| Formula | Symmetry | System | Functional | Result |
|---|---|---|---|---|
| Ag8As(100) surface | I4/mmm, tetragonal | 17.3 Å thin film | DFT-LDA | DOS within ~0.2 eV of E_F 0.312 states/eV per atom |
| Ti4CO5 | C2/m, monoclinic | - | HSE | DOS within ~0.2 eV of E_F 0.209 states/eV per atom |
| Mn4FePtNi4 | - | (110) film, about 9 Å thick (on the ordered crystal's own axes), with Cr for the outermost Mn | r²SCAN | DOS within ~0.2 eV of E_F 0.431 states/eV per atom; DOS spin polarization near E_F 3.63 %; largest on-site spin moment 4.007 μ_B |
| AgInSn2(110) surface | P4/mmm, tetragonal | 11.7 Å thin film | r²SCAN | DOS within ~0.2 eV of E_F 0.431 states/eV per atom |